First-principles data

DFT-r2SCAN predicts that Y2MgPt3Ga4 in P-4m2 has a reflectivity (450 nm) of 44 %, a reflectivity (550 nm) of 52 %, a reflectivity (633 nm) of 62 % and a reflectivity (650 nm) of 65 %.
DFT-r2SCAN predicts that hexagonal Laves phase ReBe2 has a reflectivity (450 nm) of 51 %, a reflectivity (550 nm) of 62 %, a reflectivity (633 nm) of 60 % and a reflectivity (650 nm) of 60 %.
DFT-r2SCAN gives BaLaAu2 in No. 31 a reflectivity (450 nm) of 26 %, a reflectivity (550 nm) of 49 %, a reflectivity (633 nm) of 55 % and a reflectivity (650 nm) of 57 %.
DFT-r2SCAN gives SrIrAl in No. 57 a reflectivity (450 nm) of 52 %, a reflectivity (550 nm) of 53 %, a reflectivity (633 nm) of 50 % and a reflectivity (650 nm) of 49 %.